Compound & System & Functional & Remark & Result \\
\hline
(100) face of β-ZrF₄ & ligand transfer F* + AlCl3 → Cl* + AlFCl2, which hands Cl to a top Zr atom (originally bonded to 6 F), 1.54 nm² cell & transition-state theory on rev-vdW-DF2//r2SCAN+rVV10 & r2SCAN+rVV10 missed its lab check on barriers; a higher saddle may lie on the way; a lower path may exist; the products lie above the transition state & log10 of the first-order rate constant in s⁻¹ for reaction of the adsorbed reactant at 150 °C 12.0; log10 of the first-order rate constant in s⁻¹ for reaction of the adsorbed reactant at 250 °C 12.1; log10 of the first-order rate constant in s⁻¹ for reaction of the adsorbed reactant at 350 °C 12.2 \\
otherwise H-terminated Si(001)-(2×1) & reaction Si2H5* + H* → SiH2* + SiH4(g) (elimination from an adsorbed fragment; the group's SiH3 leaves with the other site's H) at neighbouring atoms of two dimers in one row (Si-Si2H5 and Si-H), 2.36 nm² cell & transition-state theory on rev-vdW-DF2//r2SCAN+rVV10 & not checked against measurements & common logarithm of the reaction rate constant over the barrier (s⁻¹) at T = 400 °C -4.3; common logarithm of the reaction rate constant over the barrier (s⁻¹) at T = 600 °C -0.1; common logarithm of the reaction rate constant over the barrier (s⁻¹) at T = 800 °C 2.6; common logarithm of the reaction rate constant over the barrier (s⁻¹) at T = 1000 °C 4.4 \\
silanol-terminated SiO₂(101) in the α-cristobalite structure, α_OH = 4.9 OH/nm² (single silanols only) & reaction O-AlMe2* + N2H4 → O-AlMe(NHNH2)* + CH4 (co-reactant's ligand exchange; following O-H* + AlMe3 → O-AlMe2* + CH4; the grafted Al is bonded to one O and one OH of the surface), 1.63 nm² cell & transition-state theory on HSE06-D3(BJ)//r2SCAN+rVV10 & r2SCAN+rVV10 missed its lab check on barriers & log₁₀ of the first-order rate constant for reaction from the adsorbed state, in s⁻¹, at 100 °C 0.5; log₁₀ of the first-order rate constant for reaction from the adsorbed state, in s⁻¹, at 200 °C 2.9; log₁₀ of the first-order rate constant for reaction from the adsorbed state, in s⁻¹, at 300 °C 4.4; log₁₀ of the first-order rate constant for reaction from the adsorbed state, in s⁻¹, at 400 °C 5.5 \\
GaN(0001) under +1.5% lateral strain with an adlayer of hydrogen outside the reaction site & reaction NH2* + H* → NH3(g) (recombinative desorption) at two neighbouring top atoms (Ga-NH2 and Ga-H), H on three top atoms in four, 1.08 nm² cell & transition-state theory on RPBE//r2SCAN+rVV10 & r2SCAN+rVV10 missed its lab check on barriers; the products lie above the transition state & common logarithm of the reaction rate constant over the barrier (s⁻¹) at T = 700 °C 6.7; common logarithm of the reaction rate constant over the barrier (s⁻¹) at T = 900 °C 7.7; common logarithm of the reaction rate constant over the barrier (s⁻¹) at T = 1100 °C 8.5 \\
bare (10-10) facet of AlN & etch step *NH2 + *NH → *N + NH3(g) (NH3 forming from NH2 and a neighbouring NH; once the site has reacted with 3 HF), 0.93 nm² cell & transition-state theory on RPBE//r2SCAN+rVV10 & not checked against measurements; the initial surface may have a lower form; the products lie above the transition state & log10(k [s⁻¹]) of the activated step at 25 °C -33.5; log10(k [s⁻¹]) of the activated step at 250 °C -13.3; log10(k [s⁻¹]) of the activated step at 600 °C -2.5 \\
α-phase Al₂O₃(0001) surface after hydroxylation, with an areal density of bridging OH of 15.3 nm⁻² & reaction O-H* + O-GaEt2* → (O)2GaEt* + C2H6 (later ligand exchange; following O-H* + GaEt3 → O-GaEt2* + C2H6; the grafted Ga is bonded to one O and one OH of the surface), 1.37 nm² cell & transition-state theory on HSE06-D3(BJ)//r2SCAN+rVV10 & r2SCAN+rVV10 missed its lab check on barriers & common logarithm of the reaction rate constant over the barrier (s⁻¹) at T = 100 °C -0.7; common logarithm of the reaction rate constant over the barrier (s⁻¹) at T = 200 °C 2.1; common logarithm of the reaction rate constant over the barrier (s⁻¹) at T = 300 °C 4.0; common logarithm of the reaction rate constant over the barrier (s⁻¹) at T = 400 °C 5.2 \\
2×1 H/Ge(001) surface with one Sb atom dimerized with the first atom & reaction H* + H* → H2(g) (recombinative desorption) at neighbouring atoms of two dimers in one row (Ge-H and Ge-H), no H on Sb, 2.56 nm² cell & transition-state theory on r2SCAN+rVV10 & this method missed its lab check on barriers & common logarithm of the reaction rate constant over the barrier (s⁻¹) at T = 300 °C -1.0; common logarithm of the reaction rate constant over the barrier (s⁻¹) at T = 400 °C 1.1; common logarithm of the reaction rate constant over the barrier (s⁻¹) at T = 500 °C 2.7 \\
β-Si3N4(0001) with 6.0 NH2 and 6.0 NH per nm² & reaction N-H* + N-SiH2I* → (N)2SiH2* + HI (later ligand exchange; following N-H* + SiH2I2 → N-SiH2I* + HI; the grafted Si is bonded to one NH of the surface), 1.50 nm² cell & transition-state theory on rev-vdW-DF2//r2SCAN+rVV10 & r2SCAN+rVV10 missed its lab check on barriers; the products lie above the transition state & common logarithm of the reaction rate constant over the barrier (s⁻¹) at T = 100 °C 0.6; common logarithm of the reaction rate constant over the barrier (s⁻¹) at T = 200 °C 2.9; common logarithm of the reaction rate constant over the barrier (s⁻¹) at T = 300 °C 4.4; common logarithm of the reaction rate constant over the barrier (s⁻¹) at T = 400 °C 5.4 \\
Mo(110) bearing 3.6 terrace O per nm² & etch step *MoO + *O → MoO2(g) (the Mo is an adatom, and takes O from the terrace), 1.12 nm² cell & transition-state theory on r2SCAN+rVV10 & not checked against measurements; the products lie above the transition state & log10(k [s⁻¹]) of the activated step at 25 °C 7.6; log10(k [s⁻¹]) of the activated step at 250 °C 10.0; log10(k [s⁻¹]) of the activated step at 600 °C 11.2 \\
bare Ru(0001) & reaction OMe* → H2C=O* + H* (ligand's decomposition on a metal; following MeOH → OMe* + H), 1.01 nm² cell & transition-state theory on RPBE//r2SCAN+rVV10 & - & common logarithm of the reaction rate constant over the barrier (s⁻¹) at T = 100 °C 3.6; common logarithm of the reaction rate constant over the barrier (s⁻¹) at T = 200 °C 5.5; common logarithm of the reaction rate constant over the barrier (s⁻¹) at T = 300 °C 6.8; common logarithm of the reaction rate constant over the barrier (s⁻¹) at T = 400 °C 7.7 \\
otherwise Cl-terminated Ge(001)-(2×1) & reaction SiH4(g) → SiH3* + H* (dissociative adsorption) at the two atoms of one dimer (bare Ge and bare Ge), 2.56 nm² cell & transition-state theory on HSE06-D3(BJ)//r2SCAN+rVV10 & r2SCAN+rVV10 missed its lab check on barriers; the adsorbed state is at another site & log₁₀ of the first-order rate constant for reaction from the adsorbed state, in s⁻¹, at 300 °C 7.1; log₁₀ of the first-order rate constant for reaction from the adsorbed state, in s⁻¹, at 400 °C 8.1; log₁₀ of the first-order rate constant for reaction from the adsorbed state, in s⁻¹, at 500 °C 8.8 \\
GaAs(110), with one OH on each top Ga and one H on each top As & etch step *Ga + *OH + HF(g) + H2O(g) → *Ga-F + H2O(g) + H2O(g) (HF turning OH into H2O, with H2O as the proton's relay), 1.35 nm² cell & transition-state theory on HSE06-D3(BJ)//r2SCAN+rVV10 & not checked against measurements; the products lie above the transition state; the surface is metastable, as it has a lower form & log10 of the first-order rate constant in s⁻¹ for reaction of the adsorbed reactant at 25 °C 8.6; log10 of the first-order rate constant in s⁻¹ for reaction of the adsorbed reactant at 250 °C 10.1; log10 of the first-order rate constant in s⁻¹ for reaction of the adsorbed reactant at 600 °C 10.9 \\
otherwise H-covered Si(001)-2×1 with rebonded SB steps & reaction SiHCl3(g) → SiHCl2* + Cl* (dissociative adsorption; SiHCl2 goes to the Ge atom and Cl to the Si atom) at two neighbouring rebonded atoms at a step's foot (bare Si and bare Ge), 4.73 nm² cell & transition-state theory on r2SCAN+rVV10 & this method missed its lab check on barriers & log₁₀ of the first-order rate constant for reaction from the adsorbed state, in s⁻¹, at 800 °C 11.0; log₁₀ of the first-order rate constant for reaction from the adsorbed state, in s⁻¹, at 1000 °C 11.2 \\
LaF3(0001) & ligand transfer F* + BCl3 → Cl* + BFCl2, which hands Cl to a top La atom (originally bonded to 9 F), 1.33 nm² cell & transition-state theory on r2SCAN+rVV10 & this method missed its lab check on barriers; the products lie above the transition state & log10 of the first-order rate constant in s⁻¹ for reaction of the adsorbed reactant at 150 °C 8.0; log10 of the first-order rate constant in s⁻¹ for reaction of the adsorbed reactant at 250 °C 8.9; log10 of the first-order rate constant in s⁻¹ for reaction of the adsorbed reactant at 350 °C 9.5 \\
clean GaN (10-10) facet & reaction NH3(g) → NH2* + H* (dissociative adsorption; NH2 goes to the Al atom and H to the N atom) at two bonded surface atoms (bare Al and bare N), 1.32 nm² cell & transition-state theory on rev-vdW-DF2//r2SCAN+rVV10 & r2SCAN+rVV10 missed its lab check on barriers & log₁₀ of the first-order rate constant for reaction from the adsorbed state, in s⁻¹, at 700 °C 9.8; log₁₀ of the first-order rate constant for reaction from the adsorbed state, in s⁻¹, at 900 °C 10.4; log₁₀ of the first-order rate constant for reaction from the adsorbed state, in s⁻¹, at 1100 °C 10.9 \\
otherwise clean Si(001)-2×1 with one C atom in the nearest like top site not bonded to the site & reaction H* + H* → H2(g) (recombinative desorption) at the two atoms of one dimer (Si-H and Si-H), 2.36 nm² cell & transition-state theory on RPBE//r2SCAN+rVV10 & r2SCAN+rVV10 missed its lab check on barriers & common logarithm of the reaction rate constant over the barrier (s⁻¹) at T = 400 °C -3.3; common logarithm of the reaction rate constant over the barrier (s⁻¹) at T = 600 °C 0.5; common logarithm of the reaction rate constant over the barrier (s⁻¹) at T = 800 °C 3.0; common logarithm of the reaction rate constant over the barrier (s⁻¹) at T = 1000 °C 4.6 \\
clean Si(001)-(2×1) surface with a nearby Sn atom in the nearest equivalent top site without a bond to the reaction site & reaction SiH4(g) → SiH3* + H* (dissociative adsorption) at the two atoms of one dimer (bare Si and bare Si), 2.36 nm² cell & transition-state theory on HSE06-D3(BJ)//r2SCAN+rVV10 & r2SCAN+rVV10 missed its lab check on barriers & log₁₀ of the first-order rate constant for reaction from the adsorbed state, in s⁻¹, at 800 °C 10.7; log₁₀ of the first-order rate constant for reaction from the adsorbed state, in s⁻¹, at 1000 °C 10.9 \\
hydroxylated (-111) surface of monoclinic HfO₂, bearing 2.3 terminal and 2.3 bridging OH groups per square nanometre & reaction O-H* + AlEt3 → O-AlEt2* + C2H6 (first ligand exchange), 1.31 nm² cell & transition-state theory on rev-vdW-DF2//r2SCAN+rVV10 & r2SCAN+rVV10 missed its lab check on barriers; other bonds change too & log₁₀ of the first-order rate constant for reaction from the adsorbed state, in s⁻¹, at 100 °C 8.3; log₁₀ of the first-order rate constant for reaction from the adsorbed state, in s⁻¹, at 200 °C 9.2; log₁₀ of the first-order rate constant for reaction from the adsorbed state, in s⁻¹, at 300 °C 9.8; log₁₀ of the first-order rate constant for reaction from the adsorbed state, in s⁻¹, at 400 °C 10.2 \\
clean GaN(10-10) & reaction Zn (adatom) + Ga (top layer) → Zn (top layer) + Ga (adatom) (an adatom's exchange into the top layer), 1.32 nm² cell & transition-state theory on r2SCAN+rVV10 & not checked against measurements & common logarithm of the reaction rate constant over the barrier (s⁻¹) at T = 700 °C 6.8; common logarithm of the reaction rate constant over the barrier (s⁻¹) at T = 900 °C 7.8; common logarithm of the reaction rate constant over the barrier (s⁻¹) at T = 1100 °C 8.6 \\
clean Si(001)-(2×1) surface with As as the topmost atomic layer & reaction Al (adatom) + As (top layer) → Al (top layer) + As (adatom) (an adatom's exchange into the top layer), 2.36 nm² cell & transition-state theory on rev-vdW-DF2//r2SCAN+rVV10 & not checked against measurements; a lower path may exist & common logarithm of the reaction rate constant over the barrier (s⁻¹) at T = 400 °C 2.4; common logarithm of the reaction rate constant over the barrier (s⁻¹) at T = 600 °C 4.7; common logarithm of the reaction rate constant over the barrier (s⁻¹) at T = 800 °C 6.1; common logarithm of the reaction rate constant over the barrier (s⁻¹) at T = 1000 °C 7.1 \\